DFT results

crystal & case & theory & Bader charge on Pb for defect charge state q = -1 [e] & Bader charge on Pb for defect charge state q = -2 [e] \\
\hline
2H-MoS₂ & Pb atom occupying a Mo lattice site & r2SCAN+rVV10 & 1.19 & 1.19 \\